H interstitial in amorphous In-Zn-O (In:Zn = 1:3) (N = 153 atoms, sample 3) was studied in r2SCAN + transition-state theory (remark: a learned potential made the glass; not checked against measurements), where its kinetic isotope effect for diffusion, DH/DD, at 100 °C equals 1.5, its kinetic isotope effect for diffusion, DH/DD, at 200 °C equals 1.5, its kinetic isotope effect for diffusion, DH/DD, at 300 °C equals 1.5 and its kinetic isotope effect for diffusion, DH/DD, at 400 °C equals 1.4. The removal of one surface atom as GeCl(g) on Ge(100)-p(2×2) + 6.3 Cl/nm², adsorbed on the bare buckled-dimer surface (in-plane supercell area: 1.28 nm2) was studied in HSE06//r2SCAN+rVV10 (remark: not checked against measurements; an upper bound), where its removal energy at the easiest site found, with any ligands taken from the surface equals 4.50 eV. One N2 molecule in amorphous organosilica (SiCOH) with a quarter of its siloxane linkages replaced by Si-CH2-Si (represented by Si32C16O48H32) was studied in PBE0-D3(BJ) on r2SCAN+rVV10 geometries (remark: not checked against measurements; the glass is a bond-switching model; in some cells the top is approximate, as no saddle converged), where its median activation energy of permeability for 5 model cells (peak of the lowest-barrier path across the glass, gas-phase reference) equals 0.57 eV and its energy barrier for diffusion along the easiest path through the glass (highest point minus lowest-energy site, median of 5 supercells) equals 0.85 eV. An O atom (bonded to 2 In and 1 Ga at 1.84 to 2.29 Å) in amorphous InGaZnO4 (cooled at 270 K/ps) (defect-free, quenched sample 6) was studied in LAK on r2SCAN geometries (remark: such values missed their lab check; a learned potential made the glass), where its ¹⁷O QCC (C_Q) equals 5.61 MHz. the gas-phase dissociative electron attachment e⁻ + MoCl3(PMe3)2 → MoCl2(PMe3)2⁻ + Cl was studied in PBE0-D3(BJ)//ωB97X-D3(BJ) (remark: not checked against measurements; a ground state's spin is unsure), where its 0 K thermochemical limit for the reaction equals 3.07 eV. Zr-doped t-HfO2 (P42/nmc) at 75% of cation sites, with dopants filling successive neighbouring cation planes perpendicular to the polar-phase b axis (Zr24Hf8O64 supercell, cell shape and volume relaxed to zero stress) was studied in r2SCAN+rVV10 (remark: not checked against measurements), where its average ion-clamped dielectric constant ε∞ equals 5.02. Within ωB97X-D3(BJ), gaseous NiBr(NH2)⁺ (doublet, cation of: amidobromonickel) (remark: a ground state's spin is unsure) is found to have a Ni-Br internuclear distance of 2.165 angstrom, a Ni-N internuclear distance of 1.929 angstrom and a Br–Ni–N angle of 170 °. Within rev-vdW-DF2, atomic Si adlayer on Ru(10-15) (periodic surface cell of 1.35 square nanometres) (remark: the surface itself rearranges; at best metastable in rev-vdW-DF2) is found to have an E_f per adsorbate at 17.7 nm⁻² (average, referenced to SiH4(g) and H2(g)) of -1.01 eV. Within scalar-relativistic ωB97M-V, the isolated neutral V–La diatomic system (for the lowest-energy unrestricted determinant found) (remark: unlike r2SCAN's) is found to have a number of unpaired electrons (nα − nβ) at r = 1.3 Å of 2, a number of unpaired electrons (nα − nβ) at r = 1.4 Å of 2, a number of unpaired electrons (nα − nβ) at r = 1.5 Å of 2, a number of unpaired electrons (nα − nβ) at r = 1.6 Å of 2 and a number of unpaired electrons (nα − nβ) at r = 1.8 Å of 2. Antisite N on the O sublattice in Si2N2O (disilicon dinitride oxide) in Cmc21, no. 36 (charge 0, spin 1/2, about Cs symmetry, nucleus: Si with 1 O at 1.62 Å and 3 N at 1.72 to 1.73 Å, 3.14 Å from the atom with the most spin, mean of 2 alike) was studied in r2SCAN on HSE06 geometries (remark: the isotropic part lacks core polarization), where its Fermi-contact hyperfine coupling a for silicon-29 equals 1.75 MHz and its ²⁹Si anisotropic hyperfine parameter b (with A∥ = a + 2b) equals -0.40 MHz. Within transition-state theory on HSE06-D3(BJ)//r2SCAN+rVV10, the reaction F* + H* → HF(g) (recombinative desorption) at an atom of a step's edge and a top atom bonded to it (C-F and Si-H) on 4H-SiC(0001) with bilayer-height steps and H termination away from the reaction site (2.62 nm² simulation cell) (remark: r2SCAN+rVV10 missed its lab check on barriers) is found to have a lg(k/s⁻¹) at 1100 °C of 1.8, a lg(k/s⁻¹) at 1350 °C of 3.7 and a lg(k/s⁻¹) at 1600 °C of 5.1. the reaction 11/3 TiSi2(s) + Ti(C6H6)2(g) → 22/3 SiC(s) + 14/3 TiC(s) + 6 H2(g) was studied in RPBE//rev-vdW-DF2 (remark: this method missed its lab check, putting depositions too far uphill), where its ZPE-uncorrected reaction energy (electronic energies only) equals -3.39 eV, its reaction free energy ΔG(T = 200 °C, pi = 1 bar for each gas) equals -6.87 eV, its reaction free energy ΔG(T = 300 °C, pi = 1 bar for each gas) equals -7.31 eV and its reaction free energy ΔG(T = 400 °C, pi = 1 bar for each gas) equals -7.76 eV.